Ta5MoN6 [P-62m] by HSE06 hybrid DFT → computed band gap 0.00 eV
rhombohedral Mn1 Ru1 [R-3m, #166] by HSE06 hybrid DFT (remark: not the ground state; doubtful) → computed band gap 0.00 eV
tetragonal In2 Lu1 Sc3 Zn2 [I4mm, #107] by rev-vdW-DF2 → computed band gap 0.00 eV
orthorhombic ordered AlP0.6As0.4 [Imm2, #44] by TASK → computed band gap 2.34 eV
tetragonal B2 C2 Mg1 [I4/mcm, #140] by HLE17 → computed band gap 1.34 eV
tetragonal ordered AlP0.2Sb0.8 [I-4, #82], -1.2% (001) biaxial strain by HSE06 hybrid DFT → computed band gap 1.68 eV
tetragonal C1 Ga2 Re2 Y1 [P4/mmm, #123], using the YMn2Ga2C cell parameters by vdW-DF-cx → computed band gap 0.00 eV
InAl4P3As2 [Imm2] by GGA-PBEsol → computed band gap 1.39 eV